PBEsol ΔSCF on r²SCAN+rVV10 geometries gives an N atom (in C4H12HfN2; bonded to 2 C and Hf) of the adsorbed product of the step O-H* + O-Hf(NMe2)3* → (O)2Hf(NMe2)2* + HNMe2 (earlier: Hf(NMe2)4 binds at O-H and loses NMe2 as HNMe2) on amorphous HfO2 surface with OH at an areal density of 6.7 nm⁻² (θ = 0.84 nm⁻²) (remark: its lab check passed, but had no case like this; one small patch, and a learned potential made the glass; the product may have lower forms) a N 1s binding energy (referenced to the vacuum level of the adsorbate-free surface, calibrated to one measured line) of 402.21 eV.

HSE06 ΔSCF on r²SCAN+rVV10 geometries gives a Cl atom (bonded to Si; one of 2 alike) of intact adsorbed SiCl2 on (0001)-oriented crystalline SiO2 (α-quartz) with 9.7 geminal surface hydroxyls per nm² (θ = 0.70 nm⁻²) (remark: its lab check passed, but had no case like this) a Cl 2p3/2 binding energy (referenced to the vacuum level of the adsorbate-free surface, calibrated to one measured line) of 204.49 eV.